| Compound | Symmetry | Theory | Remark | Highest optical phonon frequency at Γ [cm-1] |
|---|---|---|---|---|
| perovskite holmium scandate | - | r2SCAN | without LO-TO splitting | 671 |
| CuAl2Ge2As5 | C2, No. 5 | r2SCAN+rVV10 | without LO-TO splitting | 366 |
| SbAsO4 | P21/m | r2SCAN+rVV10 | without LO-TO splitting | 899 |
| Cs2Ag2ZrTe4 | C222 | r2SCAN | without LO-TO splitting | 228 |